Simulation summary

ordered PbS0.8Se0.2 (C2/m, #12), (001) biaxial strain, ε = -1.5% by DFT (r2SCAN) -> a-axis length 13.89 Å, unit-cell parameter b 4.190 Å, lattice parameter c 10.55 Å, ρ_calc 7.732 g/cc, ⟨d_NN⟩ 2.967 Å, minimum first-shell distance around S 2.954 Å
InGa3P2Sb2 (Pm, #6) by DFT (PBE) -> a-axis length 6.872 Å, unit-cell parameter b 4.183 Å, lattice parameter c 7.380 Å, ρ_calc 4.927 g/cc, ⟨d_NN⟩ 2.507 Å, conventional unit cell angle β 90.31 °
Cu2InGaO4 (P-3m1, #164), uniaxial strain ∥ [0001]: -1% by DFT (PBEsol) -> a-axis length 3.151 Å, lattice parameter c 11.43 Å, ρ_calc 6.349 g/cc, ⟨d_NN⟩ 1.890 Å, minimum first-shell distance around In 2.142 Å, maximum first-shell bond length around indium 2.142 Å
Ta2O5 (C2/m, #12), uniaxial strain ∥ [010]: +1.6% by DFT (PBEsol) -> a-axis length 8.415 Å, unit-cell parameter b 6.833 Å, lattice parameter c 5.593 Å, ρ_calc 5.957 g/cc, ⟨d_NN⟩ 1.877 Å, minimum first-shell distance around O 1.853 Å; vs experiment: unstrained Ta2O5 (rhombic): density 8.2 g/cm³
NiAl3O6 (Pc, #7) by PBE+U -> a-axis length 5.258 Å, unit-cell parameter b 4.852 Å, lattice parameter c 7.081 Å, conventional unit cell angle β 95.70 °
Sm2Mn15Ni2 (R-3m) by DFT (PBE) -> a-axis length 8.690 Å, lattice parameter c 11.63 Å
AlN (F-43m), +2.4% uniaxial strain along [111] by DFT (PBEsol) -> a-axis length 4.403 Å, ρ_calc 3.191 g/cc, ⟨d_NN⟩ 1.901 Å, minimum first-shell distance around N 1.901 Å, maximum first-shell bond length around nitrogen 1.923 Å, mean lateral strain ε_lat -0.339 %; vs experiment: unstrained AlN (point group 6mm, P63mc): density 3.26 g/cm³; unstrained AlN (zincblende, F-43m): a = 4.38 Å
ZrSnSSe3, 2D slab, uniaxial strain of +2.4% parallel to the shortest primitive vector by DFT (PBE) -> a-axis length 3.848 Å, unit-cell parameter b 6.628 Å, ⟨d_NN⟩ 2.631 Å, thickness t measured between outermost atomic centres 3.269 Å, minimum first-shell distance around Zr 2.496 Å, maximum first-shell bond length around zirconium 2.809 Å
ScAlN2 (P4/mmm), -1% biaxial strain in the (001) plane by DFT (PBE) -> a-axis length 3.032 Å, lattice parameter c 4.383 Å, ρ_calc 4.119 g/cc, ⟨d_NN⟩ 2.144 Å, minimum first-shell distance around Sc 2.144 Å, maximum first-shell bond length around scandium 2.192 Å
ordered CoGe0.25Si0.75 (R3, #146), uniaxial strain ∥ [0001]: +1% by DFT (PBEsol) -> a-axis length 6.253 Å, lattice parameter c 7.809 Å, ρ_calc 7.396 g/cc, ⟨d_NN⟩ 2.319 Å, minimum first-shell distance around Ge 2.367 Å, maximum first-shell bond length around germanium 2.762 Å
GaAlO3 (R-3c, #167), under 2.5 GPa by DFT (PBEsol) -> a-axis length 4.936 Å, lattice parameter c 12.95 Å, ρ_calc 5.274 g/cc, ⟨d_NN⟩ 1.839 Å, mean distance d_avg of the 3 nearest atoms from the Ga site 1.823 Å
ordered Cd0.75Zn0.25Te (Cm, #8) by DFT (r2SCAN) -> a-axis length 16.90 Å, unit-cell parameter b 4.547 Å, lattice parameter c 7.882 Å, ρ_calc 5.652 g/cc, ⟨d_NN⟩ 2.746 Å, conventional unit cell angle β 117.7 °
Cd2FeNi3O8 (R-3m, #166) by PBE+U -> a-axis length 6.174 Å, lattice parameter c 14.99 Å
CrCo10Cu4Sn5 (R-3m) by DFT (PBE) -> a-axis length 4.214 Å, lattice parameter c 51.58 Å
CoZn2Ta2O8 (C2/c, #15) by PBE+U -> a-axis length 19.30 Å, unit-cell parameter b 5.937 Å, lattice parameter c 5.283 Å, conventional unit cell angle β 90.10 °
TiCoNiSi6 (P3m1, #156), under 5 GPa by DFT (PBE) -> a-axis length 3.650 Å, lattice parameter c 10.75 Å, ρ_calc 4.473 g/cc, ⟨d_NN⟩ 2.315 Å, minimum first-shell distance around Ti 2.577 Å, maximum first-shell bond length around titanium 2.809 Å